Simulation summary

We ran PBE0-D3(BJ)/SMD//B3LYP-D4 on CH3C(O)OOH + Si(OH)(AsH2)(SiH3)2 → CH3COOH + Si(OH)(AsH2)(SiH3)(OSiH3) (in water) (undissociated molecules at 1 mol/L in pure water, no explicit solvent) (remark: checked against only a few measurements) and found that its Gibbs energy of reaction at 25 °C is -495.9 kJ/mol.
We ran ωB97M-V/SMD//B3LYP-D4 on HF + SiHF(GeH3)2 → SiF2(GeH3)2 + H2 (in water) (undissociated molecules at 1 mol/L in pure water, no explicit solvent) (remark: checked against only a few measurements; the continuum hydrates HF too weakly) and found that its Gibbs energy of reaction at 25 °C is -106.2 kJ/mol and its electronic energy of reaction is -102.1 kJ/mol.
When HF + Si(OH)(OSiH3)(NHSiH3)2 → SiH3(NH2) + SiF(OH)(OSiH3)(NHSiH3) (in water) (undissociated molecules at 1 mol/L in pure water, no explicit solvent) is calculated with ωB97M-V/SMD//B3LYP-D4 (remark: checked against only a few measurements; the continuum hydrates HF too weakly), the Gibbs energy of reaction at 25 °C is -69.6 kJ/mol and the electronic energy of reaction is -60.5 kJ/mol.
When the solution reaction H2O2 + Ti(OH)3(OTi(OH)3) → Ti(OH)3(OOH) + Ti(OH)4 (solvent: water) (undissociated molecules at 1 mol/L in pure water, no explicit solvent) is calculated with PBE0-D3(BJ)/SMD//B3LYP-D4 (remark: checked against only a few measurements), the Gibbs energy of reaction at 25 °C is 14.6 kJ/mol.
When the aqueous reaction H2O2 + Al(OH)2(SbH2)(H2O) → H2O + Al(OH)2(OSbH2)(H2O) (undissociated molecules at 1 mol/L in pure water, no explicit solvent) is calculated with PBE0-D3(BJ)/SMD//B3LYP-D4 (remark: checked against only a few measurements), the Gibbs energy of reaction at 25 °C is -410.6 kJ/mol.
We ran r²SCAN-D4/SMD//B3LYP-D4 on the aqueous reaction H2O2 + Si(OH)(GeH3)(SiH3)2 → H2O + Si(OH)(GeH3)(SiH3)(OSiH3) (undissociated molecules at 1 mol/L in pure water, no explicit solvent) (remark: checked against only a few measurements) and found that its Gibbs energy of reaction at 25 °C is -505.3 kJ/mol.
We ran ωB97M-V/C-PCM//B3LYP-D4 on the aqueous reaction HCl + Zr(OH)3(NHZr(OH)3) → Zr(OH)3(NH2) + ZrCl(OH)3 (undissociated molecules at 1 mol/L in pure water, no explicit solvent) (remark: checked against only a few measurements) and found that its Gibbs energy of reaction at 25 °C is -121.9 kJ/mol.
When HF + Si(OH)2(OSiH3)(CH2NH2) → SiF(OH)2(CH2NH2) + SiH3(OH) (in water) (undissociated molecules at 1 mol/L in pure water, no explicit solvent) is calculated with ωB97M-V/C-PCM//B3LYP-D4 (remark: checked against only a few measurements), the Gibbs energy of reaction at 25 °C is -37.8 kJ/mol.
When Si(OH)2(CH3)(OSiH3) + NH3 → Si(OH)2(CH3)(NH2) + SiH3(OH) (in water) (undissociated molecules at 1 mol/L in pure water, no explicit solvent) is calculated with PBE0-D3(BJ)/SMD//B3LYP-D4 (remark: checked against only a few measurements), the Gibbs energy of reaction at 25 °C is 52.2 kJ/mol.
We ran r²SCAN-D4/SMD//B3LYP-D4 on H3PO4 + SiH3(OH) → H2O + P(O)(OH)2(OSiH3) (in water) (undissociated molecules at 1 mol/L in pure water, no explicit solvent) (remark: checked against only a few measurements) and found that its Gibbs energy of reaction at 25 °C is 4.7 kJ/mol.
When H2O + SiH(SiH3)3 → Si(OH)(SiH3)3 + H2 (in water) (undissociated molecules at 1 mol/L in pure water, no explicit solvent) is calculated with r²SCAN-D4/SMD//B3LYP-D4 (remark: checked against only a few measurements), the Gibbs energy of reaction at 25 °C is -38.5 kJ/mol.
When the reaction producing Al(OH)2(NH2)(H2O) plus Al(OH)3(H2O) from Al(OH)2(OAl(OH)2(H2O))(H2O) and NH3 in aqueous medium (undissociated molecules at 1 mol/L in pure water, no explicit solvent) is calculated with ωB97M-V/C-PCM//B3LYP-D4 (remark: checked against only a few measurements), the Gibbs energy of reaction at 25 °C is 21.7 kJ/mol.
We ran r²SCAN-D4/SMD//B3LYP-D4 on the solution reaction HF + Si(OH)3(OP(O)(OH)2) → P(O)F(OH)2 + Si(OH)4 (solvent: water) (undissociated molecules at 1 mol/L in pure water, no explicit solvent) (remark: checked against only a few measurements; the continuum hydrates HF too weakly) and found that its Gibbs energy of reaction at 25 °C is -19.7 kJ/mol.
We ran PBE0-D3(BJ)/SMD//B3LYP-D4 on the aqueous reaction Si(NH2)(SiH3)2(NHSiH3) + H2O → SiH3(NH2) + Si(OH)(NH2)(SiH3)2 (undissociated molecules at 1 mol/L in pure water, no explicit solvent) (remark: checked against only a few measurements) and found that its Gibbs energy of reaction at 25 °C is -31.1 kJ/mol.
When the reaction between H3PO4 and Zr(OH)3(OZrF3) in aqueous solution giving ZrF3(OP(O)(OH)2) and Zr(OH)4 (undissociated molecules at 1 mol/L in pure water, no explicit solvent) is calculated with ωB97M-V/C-PCM//B3LYP-D4 (remark: checked against only a few measurements), the Gibbs energy of reaction at 25 °C is 14.9 kJ/mol.
When H2O2 + GeH(OH)(SiH3)2 → H2O + GeH(OH)(SiH3)(OSiH3) (in water) (undissociated molecules at 1 mol/L in pure water, no explicit solvent) is calculated with LC-ωPBE-D3(BJ)/SMD//B3LYP-D4 (remark: checked against only a few measurements), the Gibbs energy of reaction at 25 °C is -440.9 kJ/mol.
We ran ωB97M-V/SMD//B3LYP-D4 on H2O + SiH2(OH)(SiH2OH) → SiH2(OH)2 + SiH3(OH) (in water) (undissociated molecules at 1 mol/L in pure water, no explicit solvent) (remark: checked against only a few measurements) and found that its Gibbs energy of reaction at 25 °C is -128.6 kJ/mol and its electronic energy of reaction is -113.8 kJ/mol.
We ran r²SCAN-D4/SMD//B3LYP-D4 on the aqueous reaction HBr + InCl2(SbH2)(H2O) → InBrCl2(H2O) + SbH3 (undissociated molecules at 1 mol/L in pure water, no explicit solvent) (remark: checked against only a few measurements) and found that its Gibbs energy of reaction at 25 °C is -25.9 kJ/mol.
When the reaction between H3PO4 and Si(OH)2(OSiH3)(CH2SiH3) in aqueous solution giving Si(OH)2(CH2SiH3)(OP(O)(OH)2) and SiH3(OH) (undissociated molecules at 1 mol/L in pure water, no explicit solvent) is calculated with DLPNO-CCSD(T)/CBS//B3LYP-D4 plus ωB97M-V/SMD solvation (remark: checked against only a few measurements), the Gibbs energy of reaction at 25 °C is 7.6 kJ/mol.
We ran ωB97M-V/C-PCM//B3LYP-D4 on the reaction producing Ga(OH)3(H2O) plus ZnF(OH)(H2O)2 from Zn(OH)(OGa(OH)2(H2O))(H2O)2 and HF in aqueous medium (undissociated molecules at 1 mol/L in pure water, no explicit solvent) (remark: checked against only a few measurements) and found that its Gibbs energy of reaction at 25 °C is 30.3 kJ/mol.
When HF + GeH3(OH) → H2O + GeH3F (in water) (undissociated molecules at 1 mol/L in pure water, no explicit solvent) is calculated with r²SCAN-D4/SMD//B3LYP-D4 (remark: checked against only a few measurements; the continuum hydrates HF too weakly), the Gibbs energy of reaction at 25 °C is -32.0 kJ/mol.
We ran LC-ωPBE-D3(BJ)/SMD//B3LYP-D4 on H2O2 + Si(OH)(SiH3)3 → Si(OH)(OOH)(SiH3)2 + SiH4 (in water) (undissociated molecules at 1 mol/L in pure water, no explicit solvent) (remark: checked against only a few measurements) and found that its Gibbs energy of reaction at 25 °C is -65.6 kJ/mol.
We ran ωB97M-V/C-PCM//B3LYP-D4 on the aqueous reaction H2O + Si(OH)3(OSiF(OSi(OH)3)2) → Si(OH)4 + Si(OH)3(OSiF(OH)(OSi(OH)3)) (undissociated molecules at 1 mol/L in pure water, no explicit solvent) (remark: checked against only a few measurements) and found that its Gibbs energy of reaction at 25 °C is 10.3 kJ/mol.
We ran r²SCAN-D4/SMD//B3LYP-D4 on CH3C(O)OOH + Si(OH)(GeH3)3 → CH3COOH + Si(OH)(GeH3)2(OGeH3) (in water) (undissociated molecules at 1 mol/L in pure water, no explicit solvent) (remark: checked against only a few measurements) and found that its Gibbs energy of reaction at 25 °C is -428.7 kJ/mol.